Calculated properties

Calculations on Zn$_4$Rh$_4$Mg$_3$Li in Cm with PET-MAD-S 1.6 (machine-learned potential) yield a bulk elastic modulus of 110 GPa.